DFT results

* (100) Mo2W3 surface (#12), t_film = 19.2 Å: DFT-LDA work function Φ 4.60 eV
* MoSeTe (#164), isolated sheet, 3-layer-thick film: rev-vdW-DF2 mean NN distance 2.610 Å, thickness d from the bottommost to the topmost atom 17.07 Å, average interlayer spacing 6.786 Å
* Al3Ga3P2As4 (#156), substitutional magnesium on the aluminum site (next to 3 As and 1 P), Mg doping level: 8.33%: GGA-PBEsol cell parameter a 3.945 Å, unit cell dimension c 19.62 Å, average nearest-neighbor distance at the 4-coordinate dopant site 2.519 Å, relative variation of the volume per atom 0.477 %
* W2MoSi6 (C2/m), (100) surface, 7.9 Å film: GGA-PBEsol (remark: doubtful: it includes the strain energy of another functional's geometry) surface energy 2.76 J m-2
* WC, (11-20) surface slab, t ≈ 9 Å, outermost C atoms replaced with As: optB88-vdW DOS near EF (about ±0.2 eV) 0.452 states/eV per atom
* HfN (#139), neutral nitrogen vacancy defect, 32-atom supercell at +0.75% (001) epitaxial strain: r²SCAN DOS near EF (about ±0.4 eV) 0.299 states/eV per atom
* GeSi3O8 (#81), substitutional boron on the silicon site (site 1 of 2), 1 out of 6: GGA-PBEsol cell parameter a 4.843 Å, unit cell dimension c 7.390 Å, average nearest-neighbor distance at the 4-coordinate dopant site 1.463 Å, relative variation of the volume per atom -5.632 %
* K2SnO3 (Pnma), neutral Sn vacancy, 24-atom cell, from the pure elements: DFT-LDA defect formation energy 8.21 eV
* ε-Cu3Sn (Pmmn), (100) surface, 4.3 Å film: r²SCAN work function Φ 4.66 eV
* RhB (P63/mmc), (10-10) surface, 11.6 Å film: PBE+rVV10L work function Φ 4.49 eV
* Al4PAs3 (Pmm2), Sn substituting for As (site 2 of 2), 1 in 12: r²SCAN calculated largest spacing between adjacent energy levels near the Fermi level 1.151 eV, calculated gap between the highest occupied and lowest unoccupied levels 0.000 eV
* (100) Al2SeS surface (#31), t_film = 9.4 Å: r²SCAN EA 4.09 eV
* KAuS (Cmcm), N substituting for S, 1 in 8: r²SCAN cell parameter a 6.263 Å, b 7.621 Å, unit cell dimension c 6.856 Å, average nearest-neighbor distance at the 2-coordinate dopant site 2.002 Å, relative variation of the volume per atom -1.121 %
* TlBaSiH (#156), neutral barium vacancy defect, 36-atom supercell: GGA-PBEsol mean radial displacement of the defect's first coordination shell (positive outward) 0.026 Å, largest atomic shift in the host crystal 0.210 Å
* Cd7S5Se2 (#160), neutral cadmium interstitial, 42-atom simulation cell, with respect to the elemental phases: GGA-PBE defect formation energy 2.15 eV
* 1T-SnSSe, isolated sheet, 3-layer-thick film: PBE+D3(BJ) energy of cleavage 0.36 J m-2
* V2NbTaSe10 (#8): PBE+D3(BJ) (remark: doubtful: the cell and its end members may not have kept one structure) mixing enthalpy with respect to Pm TaVSe5 and Pm NbVSe5 -0.154 meV per atom
* NbTa3C4 (#65), neutral tantalum vacancy defect (site 1 of 2), 32-atom supercell: GGA-PBE DOS near EF (about ±0.4 eV) 0.318 states/eV per atom
* zincblende CuCl: PET-MAD-S 1.6+D3(BJ) (machine-learned potential) ΔEf -0.55 eV/atom [measured: formation enthalpy -136 kJ/mol, or -0.70467 eV/atom (298.16 K)]
* CdZrN2 (R-3m), (10-10) surface, 3.8 Å film: GGA-PBEsol ionisation energy 4.53 eV
* Sn2SiGeO8 (#47): rigid-ion Morse (force field) (remark: doubtful: the cell and its end members may not have kept one structure) mixing enthalpy with respect to Pmmm SnGeO4 and Pmmm SnSiO4 -2.712 meV per atom
* Mo2W (#164), substitutional zirconium on the tungsten site, Zr doping level: 11.1%: GGA-PBEsol DOS near EF (about ±0.4 eV) 0.571 states/eV per atom
* NbMo (Cmm2), neutral Nb vacancy (site 1 of 3), 24-atom cell, Nb-rich: MACE-MPA-0 (machine-learned potential) defect formation energy 3.19 eV
* Ti4O5 (#87): GGA-PBE cell parameter a 6.635 Å, unit cell dimension c 4.173 Å, crystallographic density Dx 4.906 g/cc, mean NN distance 2.046 Å, shortest interatomic distance d_min 2.014 Å [measured: a = 6.632, c = 4.156 Å (tetragonal, phase stable below 720 C, X-ray diffraction)]
* Zn2CdMg3O6 (#156), neutral oxygen vacancy defect (next to 1 Mg and 3 Zn), 36-atom simulation cell, with respect to the elemental phases: GGA-PBE (remark: doubtful: it includes the strain energy of another functional's geometry) defect formation energy 4.17 eV
* TiHf2N3 (#71): GGA-PBEsol mean atomic volume 10.8 Å3/atom
* Ge2Sb4SeTe7 (Cm), sheet, 1 layer: rVV10 (remark: doubtful) EA 5.13 eV
* Zn2CdMgO4 (#8): GGA-PBEsol (remark: without LO-TO splitting) highest-frequency Γ mode without LO–TO splitting 527 cm^-1
* PbSiC2 (#156): GGA-PBE B0 134 GPa
* (010) SiO2 surface (#9), t_film = 8.7 Å: PET-MAD-S 1.6 (machine-learned potential) surface energy 1.94 J m-2 [measured: SiO2 (phase not stated): mean surface energy 0.287 J/m²]
* alpha-cristobalite-like CO2 (P41212), (001) surface, 12.7 Å film: GGA-PBE EA 3.54 eV
* Sn2NaAs2 (#166), substitutional silicon on the arsenic site, 1 out of 14: DFT-LDA DOS near EF (about ±0.4 eV) 0.308 states/eV per atom